Calculated properties

r²SCAN predicts that La3Au2In (P4/mmm, #123) has an average Bader charge of La of 1.39 e, an average Bader charge of Au of -1.50 e and an average Bader charge of In of -1.16 e.
r2SCAN+rVV10 gives ZnMnGa4Se8 (P-4, #81) a stiffness coefficient c16 of 1.2 GPa.